Computed values

crystal & symmetry & functional & remark & mean atomic volume [Å³ per atom] \\
\hline
Fe2CoNi & #123 & PET-OMat-S (machine-learned potential) & doubtful: it relaxed to a cell whose proportions differ from the given one's by over 8% & 11.4 \\
InGaAlAs3 & #186 & PET-OMat-S (machine-learned potential) & - & 25.6 \\